DFT results

We ran r2SCAN+D3(BJ)-ATM on a two-dimensional structure of ordered SnS1.5Se0.5 and found that its ionization energy is 6.81 eV.
We ran DFT (PBEsol) on Sc4Ni3Sn (C2/m) and found that its volume is 16.8 Å³/atom.
When Ni_Pd (next to 4 Hf and 8 Pd) in ScHfPd6 (P4/mmm) (1 of 24 replaced) is calculated with hybrid DFT (HSE06) (remark: doubtful: the average over energy may be far from the value at the Fermi level itself, and can even change the other way), the density of states within about 0.4 eV of the Fermi level is 0.167 states/eV per atom.
We ran DFT (r2SCAN) on Ru_Rh in Rh2CuSi (Fm-3m) (1 of 16 replaced) and found that its lattice constant a is 5.840 Å, its mean distance from the doped site to its 8 nearest neighbours is 2.516 Å and its change in volume per atom is 0.007 %.
We ran TM on the (100) surface of RuFeIr3 (C2/m) (9.7 Å film) and found that its work function is 4.99 eV.
When a slab model of the (110) surface of YbIr (about 12 Å thick, with palladium in place of the outermost iridium) is calculated with DFT (r2SCAN), the work function is 3.45 eV.
We ran r2SCAN+D4 on V_S^0 (site 3 of 4) in ordered Cd0.8Zn0.2S0.8Se0.2 (Cm) (30-atom supercell, referenced to the pure elements) and found that its defect formation energy is 3.36 eV.
When Zr_La in La2Rh3AuSb4 (C222) (1 of 6 replaced) is calculated with PET-OMAD-S (machine-learned potential), the substitution energy is 2.35 eV.
We ran DFT (PBEsol) on Y3AuZn2 (P4/mmm) and found that its volume is 21.9 Å³/atom.
We ran DFT (r2SCAN) on Mn_Ag in Ag2TiF6 (P-31m) (1 of 6 replaced) and found that its lattice constant a is 5.490 Å, its lattice constant c is 4.617 Å, its mean distance from the doped site to its 6 nearest neighbours is 2.133 Å and its change in volume per atom is -7.082 %.
When TiNb2Ge2 (P4/mbm) is calculated with DFT (PBEsol) (remark: without LO-TO splitting), the top optical phonon is 324 cm-1.
We ran DFT (r2SCAN) on the (11-20) surface of Hf3N (P6322) (13.8 Å film) and found that its work function is 3.39 eV.
When the (11-20) surface plane of Sr2PtNiO6 (R-3) (film 11.1 angstroms in thickness) is calculated with DFT (PBEsol), the work function is 5.31 eV.
When Ta substituting for Mo in W3Mo (C2/m) (1 in 8) is calculated with DFT (PBEsol), the density of states within about 0.4 eV of the Fermi level is 0.502 states/eV per atom.
When the (100) surface of MoCoP (Pnma) (11.5 Å film) is calculated with hybrid DFT (HSE06) (remark: doubtful: it includes the strain energy of another functional's geometry), the surface energy is 3.37 J/m2.
When Zn_Co (site 1 of 3) in La2Co3NiSi4 (C222) (1 of 9 replaced) is calculated with HISS (remark: doubtful), the net spin moment of the cell is 14.46 μB.
When a two-dimensional structure of TeSe2 is calculated with SCAN+rVV10, the electron affinity is 5.24 eV.
When MgPt5Ag2 (I4/mmm) is calculated with DFT (r2SCAN), the lattice constant a is 3.959 Å, the lattice constant c is 16.00 Å, the density is 16.09 g/cm³, the mean distance to the nearest neighbour is 2.762 Å and the shortest distance between two atoms is 2.749 Å.
We ran DFT (PBEsol) on CsTcF6 (R-3m) and found that its volume is 18.2 Å³/atom.
When VFe2C (Pna21) is calculated with DFT (PBEsol), the volume is 9.3 Å³/atom.
We ran HSE03 on Zr5Fe4Rh (P4/mmm) and found that its net moment is 0.51 μB/atom.
We ran vdW-DF2 on the (010) surface plane of Pd5Se (C2/m) (film 6.5 angstroms in thickness) (remark: doubtful: it includes the strain energy of another functional's geometry) and found that its surface energy is 0.63 J/m2.
We ran hybrid DFT (HSE06) on Pt3B (P6322) and found that its density of states within about 0.4 eV of the Fermi level is 0.257 states/eV per atom.
We ran TASK on Sb_Te (next to 1 Ga and 2 In) in a sheet of In2Ga4Te3S3 (16.7% Sb substitution) and found that its computed widest gap near the Fermi level is 1.367 eV and its computed gap between filled and empty levels is 0.000 eV.
We ran r2SCAN+D3(BJ) on H_i^0 in AlNbO4 (C2/c) (24 atoms per supercell) and found that its net spin moment of the cell is 1 μB.
We ran DFT (PBEsol) on the (10-10) surface plane of ScIn2N3 (P-3m1) (film 8.5 angstroms in thickness) and found that its work function is 5.13 eV.
When the (11-20) surface plane of CsLiSnCl6 (P312) (film 13.0 angstroms in thickness) is calculated with DFT (r2SCAN), the electron affinity is 4.71 eV.
When the (010) surface of Be2Zn3SSe4 (Cm) (3.8 Å film) is calculated with hybrid DFT (HSE06), the electron affinity is 2.68 eV.
We ran DFT (r2SCAN) on Cs2Rb2K4Pd3PtTe8 (P1) and found that its computed band gap is 0.90 eV.
When the (010) surface plane of ZnTiN2 (Pna21) (film 6.5 angstroms in thickness) is calculated with r2SCAN+rVV10, the electron affinity is 2.58 eV.
When Co3GaAl3 (R-3m) is calculated with OFR2 (remark: doubtful: it includes the strain energy of another functional's geometry), the energy of formation is -0.43 eV/atom.
When the (001) surface plane of In2HfCl2Br4 (C2/m) (film 6.0 angstroms in thickness) is calculated with vdW-DF-cx (remark: doubtful: it includes the strain energy of another functional's geometry), the surface energy is 0.13 J/m2.